Simulation summary

perovskite SrTiO₃/SrHfO₃ (001) superlattice, period of 1 + 3 cation planes, relaxed to zero stress, Pc symmetry / r2SCAN+rVV10 (remark: not checked against measurements) / computed bandgap energy 3.3 eV
non-crystalline HfO₂ carrying 6.7 OH per nm² of surface, C atom (bonded to 3 H and C; one of 3 alike) of intact adsorbed tBuOH, coverage 0.84 × 10¹⁴ cm⁻² / HSE06 ΔSCF on r2SCAN+rVV10 geometries (remark: its lab check passed, but had no case like this; one small patch, and a learned potential made the glass) / C 1s core ionization energy (relative to the vacuum level of the surface with no adsorbate, calibrated using one experimental peak) 289.80 eV
hydroxylated α-Al2O3(0001), with 15.3 bridging OH per nm², reaction O-H* + Al(iPr)3 → O-Al(iPr)2* + C3H8 (first ligand exchange), 1.37 nm² cell / r2SCAN+rVV10 (remark: the saddle covers only part of the step) / saddle-point distance R(H···C) of the bond formed in the reaction 1.28 angstrom / saddle-point distance R(Al···O) of the bond formed in the reaction 1.84 angstrom / saddle-point distance R(O···H) of the bond broken in the reaction 1.43 angstrom / saddle-point distance R(Al···C) of the bond broken in the reaction 2.23 angstrom / saddle-point imaginary-mode frequency (lower bound) 784 1/cm
WSi₂, ledge along [33̄1] on the (110)-oriented surface, C11b, (1×1), one-layer step, vicinal (5 4 3̄) surface, terrace width w = 10.2 Å / LDA on rescaled PBEsol geometries (remark: rough, as it depends on the slab's thickness; such dipoles came out smaller than the few measured ones) / step-edge dipole p_step per unit cell along the step (positive if the work function drops) 0.023 D
uncovered (110) face of tungsten, C atom (bonded to H and 2 C, and to 2 W of the surface; one of 3 alike) of intact adsorbed (benzene)(1,3-cyclohexadiene)ruthenium, coverage 0.88 × 10¹⁴ cm⁻² / RPBE ΔSCF on r2SCAN+rVV10 geometries (remark: its lab check passed, but had no case like this; partly dissociated, with a bond stretched by over 18%) / C 1s core-level binding energy (CLBE, Fermi-level reference, aligned to one measured peak) 284.34 eV
Si₂CN₄ (Aea2), S_N, lattice site of multiplicity 8 and Wyckoff letter b, bonded to 1 C, bond lengths averaging 1.21 Å / r2SCAN with HSE06 band edges (remark: the host's gap may be too narrow; this method missed its lab check) / (0/−) defect level above the top of the valence band 3.26 eV / (0/−) defect level below the bottom of the conduction band 2.51 eV
the reaction AlH(CH3)2* → Al(CH3)2* + H* on Al-terminated Al3Ti(110) precovered with 6.4 I per nm², 1.4 nm² cell / harmonic transition-state theory on RPBE//rev-vdW-DF2 (remark: the layer has a lower arrangement that the search missed; the barrier may be far too high, as the path may not begin at the reactant's lowest pose; counts from the reactant's rearranged layer; the top may be too high, as its layer is in a higher form than the reactant's; any barrier to entering the layer is left out) / log₁₀ of the reaction probability per gas-surface collision at 300 °C, without blocking by the layer -10.9
SiH₂Cl₂(ads) → SiH₂Cl(ads) + Cl(ads) on Si-terminated Mo₃Si(110) at an Cl precoverage of 8.9 nm⁻², 1.35 nm² surface supercell / RPBE//rev-vdW-DF2 (remark: it may split as it lands; the layer rearranges into a higher form than its reference, and a lower one may exist; DFT didn't follow the whole path; the reactant is unbound in this method, so this means little) / barrier height from the adsorbed reactant to the transition state 4.31 eV